crystal  symmetry  method  result
AgPdF6  Cc  DFT (r2SCAN)  electron effective mass me* at 13° to [101] 5.7 m₀; electron m* (∥ b) 17 m₀; electron effective mass me* at 23° to [10−1] 34 m₀
Na2MgGeBr6  R3  r²SCAN+rVV10  in-plane (ab) electron effective mass 1.2 m₀; effective electron mass in the c direction 0.56 m₀
Ti4Sn(PO4)6  R-3  DFT (r2SCAN)  in-plane (ab) electron effective mass 28 m₀; effective electron mass in the c direction 9.6 m₀
CeGdCl3  C2/m  r²SCAN+U  electron m* (∥ b) 16 m₀; electron effective mass at 10° from c* 38 m₀
TaVIr2Ge2  Pm  DFT (r2SCAN)  electron effective mass perpendicular to the ab plane 0.36 m₀; electron m* (∥ b) 0.56 m₀; me* along a 0.58 m₀
K2SeS2O6  P21/c  DFT (r2SCAN)  electron effective mass at 20° from the c axis 7.3 m₀; electron m* (∥ b) 13 m₀; me* at 20° from the (100) plane normal 24 m₀
SrCaNp2O8  P2/c  DFT (r2SCAN)  effective electron mass in the c direction 4.6 m₀; electron m* (∥ b) 10 m₀
mullite-type Bi2Fe4O9  -  r²SCAN+U  electron m* (∥ b) 35 m₀